Computed values

CdSb in Pbca, orthorhombic, after r2SCAN+rVV10 structural relaxation / G0W0 from r2SCAN / calculated least direct gap: 0.80 eV
kagome-staircase Ni3O8V2 / LDA (remark: in its own antiferromagnetic order) / net moment: 0.0 μB per atom